HSEsol run on orthorhombic Rb₃CuO₂F₂ in Immm finished: net magnetization = 0.00 μ_B/atom
Boltzmann equation in the hybrid HSE06 run on monoclinic Lu₂Cu₃FeO₆ in C2/m, temperature: 300, grain: 50 finished: average phonon linewidth-to-frequency ratio at room temperature from the Boltzmann transport equation with HSE06 = 2.15 %, coherence (tunnelling) conductivity normalised to total κ_L at room temperature (HSE06 + BTE) = 2.04 %
r2SCAN+rVV10 run on SnSb2 in P-3m1 finished: ρ = 7.02 g/cm3, E_hull (compound itself excluded from the hull) = 44 meV per atom, atomisation energy per atom = 2.98 eV per atom, electronic density of states at the Fermi level N(E_F) = 0.50 per eV per atom
HSE06 hybrid DFT run on Zn2Te7O16 in C2 finished: computed band gap = 4.31 eV
r2SCAN meta-GGA run on monoclinic ScGeSbTe₄ in P2₁/m finished: cell volume per atom = 31.8 Å³/atom
r2SCAN meta-GGA run on hexagonal Be₂W₃O₈ in P6₃mc finished: modulus of elasticity in shear = 100 GPa, Young's modulus of elasticity = 255 GPa
Boltzmann equation in PET-MAD, on a structure that the potential relaxed and DFT didn't run on monoclinic Tl₂Pb₃In₁₀Te₁₉ in C2, temperature: 300 finished: mean LTC at room temperature (phonon Boltzmann equation, machine-learned force field) = 0.26 W m-1 K-1, largest eigenvalue of the κ_l tensor at room temperature (MLIP + BTE) = 0.30 W m-1 K-1, lattice thermal conductivity along the least conductive direction at room temperature (BTE, machine-learned potential) = 0.22 W m-1 K-1, anisotropy factor κ_lat(max)/κ_lat(min) at room temperature from the BTE with MLIP force constants = 1.37, isotropic average of κ_l at room temperature in the absence of isotopic disorder (MLFF-based Boltzmann transport calculation) = 0.26 W m-1 K-1, average fractional linewidth Γ/ω at room temperature from the phonon BTE with an ML potential = 2.58 %
r2SCAN meta-GGA run on monoclinic CaPtO₂ in C2/m finished: modulus of elasticity in shear = 59 GPa, Young's modulus of elasticity = 153 GPa
r2SCAN+rVV10 run on MgCd2As2 in I41/acd finished: formation energy = -0.35 eV per atom
anisotropic Eliashberg theory in PBEsol run on rhombohedral Fr₂Rb₂Se in R-3m finished: T_c obtained by solving the anisotropic Eliashberg equations = 0.0 K
r2SCAN+rVV10 run on monoclinic Hg₃Te₂I₂ in C2 finished: net magnetization = 0.00 μ_B/atom
r2SCAN meta-GGA run on orthorhombic Sn₃As₂Se in Immm finished: cell volume per atom = 24.7 Å³/atom
optB86b-vdW run on hexagonal HgAs₂ in P6₃/mmc finished: ρ = 7.38 g/cm3, electronic density of states at the Fermi level N(E_F) = 0.11 per eV per atom
r2SCAN meta-GGA run on rhombohedral BeAl₂Ta₂O₉ in R-3c finished: net magnetization = 0.00 μ_B/atom
r2SCAN, for the best-conducting or the mean polarisation run on SrCaNi2H6 in P4/nmm finished: ħω_p of the lowest plasmon (most conductive polarisation or polarisation average) = 1.85 eV
DD-r2SCANH with spin-orbit coupling run on trigonal GaSiCN in P3m1 finished: difference between the lowest direct and fundamental band gaps (E_dir − E_g) in DD-r2SCANH = 0.00 eV
strained cells' levels (r2SCAN, without spin-orbit coupling) run on tetragonal InGaN₂ in I-42d, temperature: 300, bands: hse06, carriers: holes, doping: 19 finished: deformation potential E_def of the valence band = 1.5 eV
r2SCAN meta-GGA run on monoclinic Cs₉Sc(BO₃)₄ in C2, (011) slab (remark: perhaps lowered by a distortion) finished: specific surface energy = 0.20 J m-2
r2SCAN meta-GGA run on triclinic Ca₄HfTi₃Si₄O₂₀ in P-1, (120) slab finished: specific surface energy = 0.82 J m-2
r2SCAN meta-GGA run on orthorhombic Th₃As₄ in Pnma, (101) slab finished: specific surface energy = 0.96 J m-2
r2SCAN+rVV10 run on orthorhombic YBeSi₂ in Cmcm finished: net magnetization = 0.00 μ_B/atom
r2SCAN meta-GGA run on Ho2NiGe6 in Amm2 finished: modulus of elasticity in shear = 64 GPa, Young's modulus of elasticity = 157 GPa
r2SCAN+rVV10 run on trigonal ScAlCO in P3m1 finished: formation energy = -1.95 eV per atom
AMSET without the carriers' screening of phonons (r2SCAN's bands fitted to HSE06's, with spin-orbit coupling) run on Ra2YBiO6 in Fm-3m, temperature: 900, bands: hse06, carriers: electrons, doping: 19 finished: AMSET thermopower at n = 10¹⁹ cm⁻³ and T = 900 K = -411 uV/K, AMSET-calculated power factor (PF) at 900 K, maximised over electron concentration = 4.1 μW/(cm K²), maximum n-type power factor along the best axis at 900 K (AMSET) = 4.1 μW/(cm K²), AMSET n-type PF_best/PF_worst at 900 K and the optimal doping for the best axis = 1.0, peak n-type ZT at 900 K with an assumed lattice thermal conductivity = 0.31